First-principles data

CsRbAu2Se2 (Amm2), (010) surface, 7.2 Å film by DFT (PBE) → surface formation energy 0.13 J m-2
Ti3MoN2 (Imm2), (100) surface, 6.2 Å film by DFT-LDA (remark: doubtful: it includes the strain energy of another functional's geometry) → surface formation energy 2.35 J m-2
rock-salt rubidium fluoride (Fm-3m), (001) slab, 14.0 Å thick by WC (remark: doubtful: it includes the strain energy of another functional's geometry) → surface formation energy 0.14 J m-2
L10 CoPt, (101) slab, 13.1 Å thick by MACE-MPA-0 (machine-learned potential) → surface formation energy 1.84 J m-2
ordered Cd0.8Hg0.2Te (Imm2), (100) slab, 7.0 Å thick by DFT (PBE) → surface formation energy 0.20 J m-2
NiSi (nickel monosilicide) (Pmmn), (001) slab, 4.7 Å thick by DFT (PBEsol) → surface formation energy 1.93 J m-2
chalcopyrite magnesium silicon nitride (I-42d), (110) slab, 9.8 Å thick by PBE+D3(BJ) (remark: doubtful: it includes the strain energy of another functional's geometry) → surface formation energy 2.47 J m-2
CoNiSi4 (R-3m), (11-20) surface, 3.8 Å film by DFT (PBE) (remark: doubtful: it includes the strain energy of another functional's geometry) → surface formation energy 1.44 J m-2
ordered W0.5Mo0.5 (Cmmm), (100) slab, 7.9 Å thick by EAM (force field) → surface formation energy 2.77 J m-2
Li2AuP (P63/mmc), (0001) surface, 11.7 Å film by DFT-LDA (remark: doubtful: it includes the strain energy of another functional's geometry) → surface formation energy 0.51 J m-2
ordered WGe0.5Si1.5 (Amm2), (010) slab, 4.6 Å thick by DFT (PBEsol) → surface formation energy 2.30 J m-2
ordered AlAs0.75Sb0.25 (R3m), (11-20) slab, 6.2 Å thick by DFT (PBE) → surface formation energy 0.66 J m-2